Simulation summary

Crystal	System	Functional	d(Sb–Ge) at the TS (bond formed) [angstrom]	d(H–Ge) at the TS (bond formed) [angstrom]	d(Sb–H) at the TS (bond cleaved) [angstrom]	Lower bound on the imaginary frequency of the transition state [cm-1]
unpassivated Ge(111)-2×2 surface with germanium adatoms	reaction SbH3(g) → SbH2* + H* (dissociative adsorption; SbH2 goes to the Ge adatom and H to the Ge rest atom) at an adatom and the nearest rest atom (bare Ge and bare Ge), 1.66 nm² cell	r2SCAN+rVV10	2.93	1.95	1.89	187